Crystal  System  Functional  Remark  Solution energy (taking up rutile GeO2 and giving off monoclinic HfO2) [eV per Ge]
unsupported 6-cation-layer Hf0.5Zr0.5O2 (001) slab cleaved from the monoclinic P21/c phase  Hf and Zr in alternate planes, 2×1 cell, bare, doped with 1 Ge for Hf per 53 Å² cell, dopants in the middle layers  one-shot HSE06 on r²SCAN+rVV10 orbitals and geometries  not checked against measurements  0.633